{"formula": "gasparite-(La) (lanthanum arsenate)", "xc": "r2SCAN", "zz component of the La electric-field-gradient tensor in its principal axis system [×10²¹ V/m²]": 11.9, "EFG asymmetry (La)": 0.41, "abs(CQ) for La [MHz]": 59.1, "highest nuclear quadrupole resonance frequency of lanthanum [MHz]": 12.4, "zz component of the As electric-field-gradient tensor in its principal axis system [×10²¹ V/m²]": -3.53, "EFG asymmetry (As)": 0.45}
{"formula": "Bi2 Hf1 Mg1 O6", "sg": "P2₁/c", "xc": "r2SCAN", "zz component of the Bi electric-field-gradient tensor in its principal axis system [×10²¹ V/m²]": -13.1, "EFG asymmetry (Bi)": 0.60, "abs(CQ) for Bi [MHz]": 134, "highest nuclear quadrupole resonance frequency of bismuth [MHz]": 21.6, "zz component of the Mg electric-field-gradient tensor in its principal axis system [×10²¹ V/m²]": -0.34, "EFG asymmetry (Mg)": 0.92}